First-principles data

According to r2SCAN meta-GGA, Mg3Rh3CuZn2 (P-62m, hexagonal) has a nearest neighbours (Mg–Cu) of 2.51 Å, a nearest neighbours (Mg–Zn) of 2.56 Å and a nearest neighbours (Rh–Cu) of 2.66 Å.
At the r2SCAN meta-GGA level, Ca2Au7In (P-4m2, tetragonal) shows a nearest neighbours (Au–Au) of 2.67 Å, a nearest neighbours (Au–In) of 2.85 Å and a nearest neighbours (Ca–Au) of 3.10 Å.
At the r2SCAN meta-GGA level, V5Ru2Rh (I4/mmm, tetragonal) shows a nearest neighbours (V–Rh) of 2.59 Å, a nearest neighbours (V–Ru) of 2.59 Å and a nearest neighbours (V–V) of 2.59 Å.
According to r2SCAN meta-GGA, LaMgGa2 (Pnma, orthorhombic) has a nearest neighbours (Ga–Ga) of 2.48 Å, a nearest neighbours (Mg–Ga) of 2.74 Å and a nearest neighbours (La–Ga) of 3.22 Å.
At the r2SCAN meta-GGA level, CaPdGa4 (Pmma, orthorhombic) shows a nearest neighbours (Pd–Ga) of 2.41 Å and a nearest neighbours (Ca–Pd) of 2.95 Å.
According to r²SCAN+rVV10, La2CuSe (Cmcm, orthorhombic) has a nearest neighbours (Cu–Cu) of 2.71 Å and a nearest neighbours (La–Se) of 3.01 Å.
According to r2SCAN meta-GGA, Zr2TiGa2 (Immm) has a nearest neighbours (Ga–Ga) of 2.47 Å, a nearest neighbours (Ti–Ga) of 2.58 Å and a nearest neighbours (Zr–Ga) of 2.90 Å.
At the r2SCAN meta-GGA level, Y3PdZn3Si2 (P-62m, hexagonal) shows a nearest neighbours (Zn–Si) of 2.66 Å, a nearest neighbours (Pd–Zn) of 2.68 Å and a nearest neighbours (Y–Pd) of 2.85 Å.
At the r2SCAN meta-GGA level, Pt2ZrGa (P6_3/mmc, hexagonal) shows a nearest neighbours (Pt–Ga) of 2.59 Å and a nearest neighbours (Pt–Zr) of 2.85 Å.
According to r2SCAN meta-GGA, SrCa2Zn (P4mm, tetragonal) has a nearest neighbours (Ca–Zn) of 3.18 Å, a nearest neighbours (Sr–Zn) of 3.37 Å and a nearest neighbours (Ca–Ca) of 3.85 Å.
At the r²SCAN+rVV10 level, C18H8B2N4S4 (P-1, triclinic) shows a nearest neighbours (C–H) of 1.08 Å, a nearest neighbours (C–N) of 1.16 Å, a nearest neighbours (C–C) of 1.38 Å, a nearest neighbours (B–B) of 1.66 Å and a nearest neighbours (C–S) of 1.74 Å.
According to r²SCAN+rVV10, Al2Se3 (I41md) has a nearest neighbours (Al–Se) of 2.34 Å.
At the r2SCAN meta-GGA level, V2Ni3Rh4 (C2/m, monoclinic) shows a nearest neighbours (Ni–Ni) of 2.53 Å, a nearest neighbours (Ni–Rh) of 2.55 Å, a nearest neighbours (V–Ni) of 2.55 Å and a nearest neighbours (V–Rh) of 2.55 Å.
At the r²SCAN+rVV10 level, NbV3Te8 (Cm, monoclinic) shows a nearest neighbours (V–Te) of 2.67 Å and a nearest neighbours (Nb–Te) of 2.74 Å.
According to r2SCAN meta-GGA, Er5Co4Si14 (P2_1/c, monoclinic) has a nearest neighbours (Co–Si) of 2.26 Å, a nearest neighbours (Si–Si) of 2.39 Å and a nearest neighbours (Er–Si) of 2.87 Å.
According to r2SCAN meta-GGA, CaAgAlF6 (P-31c, trigonal) has a nearest neighbours (Al–F) of 1.81 Å, a nearest neighbours (Ca–F) of 2.27 Å and a nearest neighbours (Ag–F) of 2.47 Å.
According to r2SCAN meta-GGA, Co2Ni2Pt7 (P-1, triclinic) has a nearest neighbours (Ni–Pt) of 2.60 Å and a nearest neighbours (Co–Pt) of 2.61 Å.
At the r2SCAN meta-GGA level, CaNi2PH (Cmcm) shows a nearest neighbours (Ni–H) of 1.79 Å, a nearest neighbours (Ni–P) of 2.25 Å and a nearest neighbours (Ca–H) of 2.50 Å.
According to r2SCAN meta-GGA, Sr2Ag15Zn2 (R-3m, rhombohedral) has a nearest neighbours (Zn–Zn) of 2.64 Å, a nearest neighbours (Ag–Ag) of 2.77 Å and a nearest neighbours (Sr–Ag) of 3.38 Å.
According to r2SCAN meta-GGA, Sr3Au2Al4 (C2/m, monoclinic) has a nearest neighbours (Au–Al) of 2.61 Å and a nearest neighbours (Sr–Al) of 3.34 Å.
According to r2SCAN meta-GGA, LaAgO (P4/nmm, tetragonal) has a nearest neighbours (La–O) of 2.37 Å and a nearest neighbours (Ag–Ag) of 3.04 Å.
At the r²SCAN+rVV10 level, Rb2BeTiSe4 (Fddd) shows a nearest neighbours (Be–Se) of 2.28 Å, a nearest neighbours (Ti–Se) of 2.37 Å and a nearest neighbours (Rb–Se) of 3.51 Å.
At the r2SCAN meta-GGA level, RbLiBeH4 (P2_1/m, monoclinic) shows a nearest neighbours (Be–H) of 1.41 Å, a nearest neighbours (Li–H) of 1.82 Å and a nearest neighbours (Rb–H) of 2.74 Å.
According to r2SCAN meta-GGA, CaAl2Ge2 (P6_3/mmc, hexagonal) has a nearest neighbours (Al–Ge) of 2.53 Å and a nearest neighbours (Ca–Ge) of 3.07 Å.